{"formula": "CdGaSbSe", "sg": "R3m, no. 160", "case": "selenium vacancy", "xc": "DD-RSH-CAM", "(2+/0) thermodynamic transition level above the valence band edge [eV]": 0.36, "(2+/0) thermodynamic transition level below the conduction band edge [eV]": 0.78}
{"formula": "alpha-Al2O3", "sg": "R-3c, no. 167", "case": "substitutional magnesium impurity at the aluminum site adjacent to the aluminum vacancy", "xc": "PBE0", "remark": "Mg_Al–v_Al(-4) may not be converged; Mg_Al–v_Al can rearrange into a lower defect", "(3-/4-) thermodynamic transition level above the valence band edge [eV]": 3.11}
{"formula": "GeAsSe", "sg": "Pnna", "case": "Br on Se's site", "xc": "r2SCAN+rVV10 with HSE06 band edges", "remark": "further charges may be stable", "(+/-) thermodynamic transition level above the valence band edge [eV]": 1.50, "(+/-) thermodynamic transition level below the conduction band edge [eV]": 0.77}
{"formula": "β-Ga2O3", "case": "substitutional carbon impurity at the oxygen site adjacent to a gallium self-interstitial", "xc": "PBE0", "remark": "C_O–Ga_i(+6) may not be converged", "(6+/3+) thermodynamic transition level above the valence band edge [eV]": 2.00}
{"formula": "stannite Cu2ZnSiTe4", "sg": "I-42m", "case": "Mg on Cu's site", "xc": "r2SCAN+rVV10 with HSE06 band edges", "remark": "further charges may be stable", "(+/0) thermodynamic transition level above the valence band edge [eV]": 1.01, "(+/0) thermodynamic transition level below the conduction band edge [eV]": 0.02}
{"formula": "C17H17ClN2O3", "sg": "P-1, no. 2", "case": "nitrogen vacancy, 2i site at (0.46, 0.76, 0.42)", "xc": "DD-RSH-CAM", "(+/0) thermodynamic transition level above the valence band edge [eV]": 3.24, "(+/0) thermodynamic transition level below the conduction band edge [eV]": 2.02, "(0/-) thermodynamic transition level above the valence band edge [eV]": 3.61, "(0/-) thermodynamic transition level below the conduction band edge [eV]": 1.66}
{"formula": "paraelectric BaAl2O4", "case": "oxygen vacancy, on the 2c lattice site with fractional coordinates 1/3, 2/3, 0.25", "xc": "HSE06 hybrid DFT", "remark": "further charges may be stable; The perfect crystal gains by a distortion that a defect or a carrier set off in another calculation, so it is probably unstable at 0 K, and these numbers are for the undistorted form", "(2+/+) thermodynamic transition level above the valence band edge [eV]": 2.79, "(2+/+) thermodynamic transition level below the conduction band edge [eV]": 2.82, "(+/0) thermodynamic transition level above the valence band edge [eV]": 3.18, "(+/0) thermodynamic transition level below the conduction band edge [eV]": 2.42}
{"formula": "Zn7P10", "sg": "Fdd2, no. 43", "case": "zinc vacancy, 16b site (0.11, 0.29, 0.67)", "xc": "r2SCAN with HSE06 band edges", "remark": "further charges may be stable", "(-/2-) thermodynamic transition level above the valence band edge [eV]": 0.90, "(-/2-) thermodynamic transition level below the conduction band edge [eV]": 1.21}